Computed values

formula & system & method & remark & result \\
\hline
initially bare 4H-SiC(11-20), after adsorbing 7.5 HF per nm² & 1.07 nm² cell & r²SCAN+rVV10 & - & pre-modification mean Bader charge of surface C that becomes bonded to 1 added H -2.76 e; avg. Bader partial charge, surface C carrying 1 added H, after modification -2.26 e; ⟨d(C–Si)⟩ of the intact back bonds before modification for surface C bonded to 1 of the added H atoms 1.793 Å; mean C–Si back-bond length after modification, intact back bonds of surface C bonded to 1 added H 1.858 Å \\
tetragonal SrTiO3(001) (SrO termination), clean at the outset, carrying 7.4 adsorbed HCl per nm² & simulation cell with a 1.21 nm² cross-section parallel to the surface & r²SCAN+rVV10 & a rebuilt layer, which a real surface needn't reach & mean Bader charge of lifted surface Sr bonded to 5 Cl from the added atoms, before modification 1.61 e; mean Bader charge of lifted surface Sr bonded to 5 Cl from the added atoms, after modification 1.65 e \\
NH2/NH3-terminated AlN(0001) (3:1, one ligand on every top Al) after HCl adsorption at 4.0 nm⁻² & simulation cell with a 1.00 nm² cross-section parallel to the surface & r²SCAN+rVV10 & the polar slab has an unscreened field & pre-modification mean Bader charge of surface N that becomes bonded to 1 added H -1.52 e; avg. Bader partial charge, surface N carrying 1 added H, after modification -1.44 e \\
pristine a-Al2O3 after substitution of S for 0.9 O/nm² & simulation cell with a 1.11 nm² cross-section parallel to the surface & r²SCAN+rVV10 & one patch of a glass that a learned potential made & pre-modification mean Bader charge of surface Al that becomes bonded to 1 added S 2.57 e; avg. Bader partial charge, surface Al carrying 1 added S, after modification 2.51 e; ⟨d(Al–O)⟩ of the intact back bonds before modification for surface Al bonded to 1 of the added S atoms 1.822 Å; mean Al–O back-bond length after modification, intact back bonds of surface Al bonded to 1 added S 1.811 Å \\